DFT results

r2SCAN predicts that Ba1 C2 N4 Pb1 (space group No. 166) has a theoretical least direct gap of 2.45 eV. HSE06 predicts that Au1 Te2 Y1 (space group No. 31) has a theoretical least direct gap of 0.93 eV. HSE06 gives Ga1 O6 Sm3 (space group No. 36) (remark: 4f levels left out) a theoretical least direct gap of 5.50 eV. r2SCAN predicts that LiBeSb (space group F-43m) has a theoretical least direct gap of 2.27 eV and a theoretical band gap with spin-orbit coupling of 1.06 eV. HSE06 gives F6 H1 Lu2 Na1 (space group No. 143) a theoretical least direct gap of 6.09 eV, a density of 6.69 g/cm³ and an energy above competing phases of 27 meV/atom. r2SCAN predicts that As1 Rh1 V1 (space group No. 62) has a theoretical least direct gap of 0.12 eV. r2SCAN+U predicts that NiGe(BO3)2 (space group R-3) has a theoretical least direct gap of 4.62 eV. HSE06 gives C2 Ga1 Na1 O6 (space group No. 148) a theoretical least direct gap of 6.78 eV. r2SCAN0 gives Cs3LuCl6 (space group Fm-3m) a theoretical least direct gap of 7.23 eV and a density of 3.32 g/cm³. r2SCAN+D4 predicts that C2 Cl4 S2 (space group No. 14) has a theoretical least direct gap of 3.20 eV. HSE06 gives K1 O6 Sb1 W1 (space group No. 2) a theoretical least direct gap of 4.13 eV. HSE06 gives ordered PdBr₀.₅Cl₁.₅ (space group No. 2) a theoretical least direct gap of 2.50 eV.